First-principles data

Formula & Space group & Theory & Remark & AlF3–GaF3 mixing energy (Pm-3m endmembers as reference) [meV/atom] \\
\hline
ordered Al0.25Ga0.75F3 & Im-3m & PBEsol & doubtful: the cell and its end members may not have kept one structure & 8.187 \\